mBEEF gives Zr4Mo4Al3Ga in Amm2 (+2.4% biaxial strain in the (001) plane) an atomic volume of 18.5 Å³ per atom.